Calculated properties

compound	symmetry	system	functional	remark	result
monolayer NbOCl2 in the NbOI2 structure	-	biaxial strain of +2%, optimized from a polar starting geometry	r2SCAN+rVV10	this method missed its lab check	polar displacement of the metals along the metal-oxygen chain axis 0.180 Å
wurtzite GaN with Be on 12.5% of the cation sites and Sn on 12.5% of the cation sites	-	stress-free, one quasi-random Ga36Be6Sn6N48 cell	r2SCAN+rVV10	-	effective coordination number of nitrogen 3.9; average bond length of N 1.938 angstrom
Rh(cyclo[C(CHCH3)CHCHCHCH])(cod)* → Rh(cod)* + cyclo[C(CHCH3)CHCHCHCH]* on Rh(111)	-	cod: 1,5-cyclooctadiene	r2SCAN+rVV10//rev-vdW-DF2	this method puts whole depositions too far uphill; the slab's lower magnetic state isn't used	ΔrE for separately adsorbed species -0.78 eV
wurtzite Al0.67Sc0.33N alloyed with Y at 8.33% of the cation sites	-	(0001) film, equibiaxial strain -1%, one SQS realization (Al28Sc16Y4N48), lowest unconstrained path found for polarization switching in 48 f.u.	HSE06 on r2SCAN+rVV10 geometries	-	calculated VBM–CBM gap (at the transition state) 4.09 eV
Ta on Mo's site in free-standing monolayer 2H-MoS2	-	-	HSE06	the spin is unsure; such sites, shapes and spins missed their lab check	spin magnetic moment per supercell, charge state +1 2 μB
Si2ON2	Cmc21	Cr on Si's site	r2SCAN	-	r_min(Cr–O), charge state q = +1 1.71 angstrom; chromium displacement from the lattice site in the +1 charge state 0.04 angstrom; r_min(Cr–O), charge state q = 0 1.74 angstrom; chromium displacement from the lattice site in the 0 charge state 0.10 angstrom; r_min(Cr–O), charge state q = -1 1.85 angstrom; chromium displacement from the lattice site in the -1 charge state 0.21 angstrom
Ta/Cu(110) interface with fcc Cu and a thin melt-quenched Ta layer	-	film areal density 26×10¹⁴ cm⁻², averaged over 2 structural models, A = 108 Å²	r2SCAN	a learned potential made the layer	d(Cu–Ta), mean over bonds between added atoms and substrate 2.83 angstrom
InGaZnO4 (amorphous)	-	O atom (bonded to 2 In and 1 Ga; 3.63 Å from the defect) at an O vacancy (charge +2; the missing O was bonded to 1 Ga and 2 Zn; nearest metals Zn at 2.6 Å, Zn at 2.8 Å, Zn at 2.9 Å, Ga at 2.9 Å and Ga at 3.5 Å)	HSE06 on r2SCAN geometries	such values missed their lab check; a learned potential made the glass	¹⁷O C_Q 5.77 MHz